First-principles data

Cu2Co3PdSe8 in R3m, no. 160 by r²SCAN -> resistivity × MFP, worst axis 22.3 ×10⁻¹⁶ Ω m²